Calculated properties

At the harmonic transition-state theory on rev-vdW-DF2 level, the reaction Mo(Cp)* → Mo(cyclo[CCHCHCHCH])* + H* on Mo(110) (remark: this method missed its lab check on barriers; the barrier may be too low, as DFT didn't follow the whole path) shows a log10 of the forward rate constant in s⁻¹ (200 °C) of 6.6, a log10 of the forward rate constant in s⁻¹ (300 °C) of 7.8, a log10 of the forward rate constant in s⁻¹ (400 °C) of 8.7 and a log10 of the backward rate constant in s⁻¹ (300 °C, per site at unit coverages) of 4.3.

According to HSE06 ΔSCF on r2SCAN+rVV10 geometries, a C atom (bonded to 3 H and C; 0.9 Å above the adsorbate-free surface's top heavy atom) of intact adsorbed iPrOH on dehydrated amorphous SiO2 with strained, exposed Si sites and 1.4 free OH/nm² (0.69 nm⁻² coverage) (remark: its lab check passed, but had no case like this; one small patch, and a learned potential made the glass; the surface is metastable, as it has a lower form; at best metastable, as a reacted form is lower) has a core-level C 1s binding energy (from the vacuum level of the adsorbate-free surface, calibrated to one measured line) of 291.26 eV.

At the HSE06 on r2SCAN geometries level, a Zn atom (neighbours O at 1.82, 1.84 and 2.01 Å; nearest metal Zn at 2.90 Å; 2.44 Å from the defect) at an O vacancy (charge +2; the missing O was bonded to 2 Ga and 2 Zn; nearest metals Zn at 2.1 Å, Ga at 2.3 Å, Ga at 2.4 Å, Zn at 2.4 Å and Ga at 2.9 Å) in amorphous InGaZnO4 of low density (5.53 g/cm³) (remark: such values missed their lab check; a learned potential made the glass; the sign means little, as η is near 1) shows a quadrupole coupling C_Q of ⁶⁷Zn of 51.1 MHz and a field-gradient asymmetry η of 0.95.

At the r2SCAN+rVV10 level, a full inhibitor layer of FC6H4NH2 (bound by FC6H4NH2 → C6H5NF* + ½ H2) on Ru (0001), bare (in-plane cell area 1.57 nm², areal density of 2.5 molecules/nm²) shows a mean length of the N-Ru bonds to the surface of 2.14 Å, a mean length of the C-Ru bonds to the surface of 2.29 Å, a mean Bader charge of a molecule's largest adsorbed fragment of -0.72 e and a change in the cell's dipole moment from the uninhibited surface (positive if its positive end points outward) of 0.78 e Å.

At the DFT-LDA level, Pca2₁ HfO2 with 12.5% La on cation sites, compensated by vacancies on 3.12% of O sites ((111) film, 0% biaxial strain, one Hf28La4O62 SQS) (remark: not checked against measurements; the polar phase is strongly distorted) shows a lattice constant a of 5.199 Å, a lattice constant b of 5.046 Å and a lattice constant c of 5.112 Å.

At the transition-state theory on optB88-vdW//r2SCAN+rVV10 level, tetrakis(dimethylamido)hafnium adsorbed on a full inhibitor layer of 1,2-ethanedithiol (bound by ethanedithiol → C2H4* + 2 S* + H2; 2.0 per nm²) on W (110), bare (A = 1.48 nm², P = 10 Pa) (remark: not checked against measurements; the inhibitors move aside, over an unknown barrier; with estimated vibrations) shows a log10 of the equilibrium fractional coverage by the intact molecule, ignoring reactions (250 °C) of -8.2.

According to RPBE//r2SCAN+rVV10, the etch step (*Si)SiF3 + HCl(g) → *SiH + SiClF3(g) (HCl breaking the last Si-Si back bond; once the site has reacted with 2 F2) on F/Si(100)-(2×1) with F-Si-Si-F dimers (1.18 nm² supercell) (remark: r2SCAN+rVV10 missed its lab check on barriers) has an activation barrier (from the adsorbed state) of 2.00 eV, a transition-state energy (relative to the separated reactants) of 2.13 eV and an overall barrier (largest rise from any state to a later one, desorption included) of 2.13 eV.

At the B3LYP-D4/C-PCM level, the second transition state in the aqueous cleavage of the Si-N bond of Si(OSiH3)3-NHSiH3 (a cluster model of silicon oxynitride) by HF2⁻ (3 further explicit waters, etchant at 1 mol/L, associative path; at this point: H transfer) shows a Si-N distance (bond to the leaving group) of 1.809 Å and a magnitude of the imaginary frequency of 428 cm-1.

At the DFT (r2SCAN) level, a fluorine–carbon defect pair (F(O)–C(O)) in HfZrO4 (HZO) (space group #7) (polar orthorhombic phase, Hf and Zr in alternate (001) planes, charge -1, on the O site with 2 Hf at 2.12 to 2.24 Å and 2 Zr at 2.15 to 2.26 Å and the O site with 2 Zr at 2.03 to 2.16 Å and 1 Hf at 2.13 Å, atom: F with 2 Zr at 2.09 to 2.37 Å, 1 Hf at 2.27 Å, 1 C at 2.59 Å and 3 O at 2.66 to 2.69 Å, part of the defect) shows a Bader charge of F (ground state) of -0.81 e.

According to PBEsol on HSE06 geometries, interstitial carbon (C(i)) in monoclinic hafnia (space group #14) (charge +3, spin 1/2, about C1 symmetry, nucleus: Hf with 7 O at 2.01 to 2.33 Å, 4.52 Å from the atom with the most spin) (remark: this charge is never the stable one; the isotropic part lacks core polarization) has an isotropic ¹⁷⁷Hf hyperfine coupling a of 14.8 MHz and an axial ¹⁷⁷Hf hyperfine coupling b (A∥ = a + 2b) of 1.16 MHz.

According to a collision-limit estimate on r2SCAN-D4//PBE0-D3(BJ), the gas-phase reaction [GaMe2(SH)]2 → 2 GaMe2(SH) (remark: not checked against measurements) has a log10 of an upper bound on the high-pressure rate constant in s⁻¹ (200 °C) of 6.8, a log10 of an upper bound on the high-pressure rate constant in s⁻¹ (300 °C) of 9.1 and a log10 of an upper bound on the high-pressure rate constant in s⁻¹ (400 °C) of 10.7.

At the rev-vdW-DF2//r2SCAN+rVV10 level, the reaction O-H* + Mo(cht)(CO)3 → O-Mo(CO)3(cht·H)* (Mo(cht)(CO)3 = tricarbonyl(cycloheptatriene)molybdenum) on OH- and NH-terminated β-Si3N4(0001) (6.0 OH/nm², 6.0 NH/nm²) (1.50 nm² surface unit cell) (remark: not checked against measurements; the slab has a lower form) shows a reaction energy (from the separated reactants to the adsorbed products) of -0.35 eV.

At the ωB97X-D3(BJ) level, the transition state of the gas-phase protolysis Cu(acac)2 + HCOOH → Cu(HCOO)(acac) + Hacac (doublet path; Hacac: acetylacetone (enol), acac: acetylacetonate) shows a H-O distance (forming bond) of 1.00 Å and a H-O Mayer bond order (forming bond) of 0.86.

According to r2SCAN+rVV10, Sr_Zn at the 180° domain wall parallel to (21-30) in hexagonal wurtzite ZnO (array of kinks spaced 2.5 cells apart on an IDB*, wall moves as the kinks move, defect of charge 0, wall area 89 Å²/defect) (remark: not checked against measurements) has a binding energy to the wall (positive if they attract) of 0.141 eV and a size of its energy difference between the two domains of 0.000 eV.

According to DFT (r2SCAN), Al2O3 (space group R-3c) (corundum-type structure, in compression along [0001], other stresses relaxed) (remark: past the first instability in r2SCAN) has a volume change (at 24% compressive strain) of -12.7 %, a volume change (at 26% compressive strain) of -13.6 %, a volume change (at 28% compressive strain) of -14.5 % and a volume change (at 30% compressive strain) of -15.6 %.

At the r2SCAN+rVV10 on rescaled rev-vdW-DF2 geometries level, substitutional F at a lattice site 4.0 Å below the ferromagnetic Co(0001) surface (remark: the same calculation in rev-vdW-DF2 missed its lab check on pure metals) shows a substitution energy (F taken from gaseous HF minus ½ H2, Co returned to ferromagnetic solid Co) of 2.92 eV.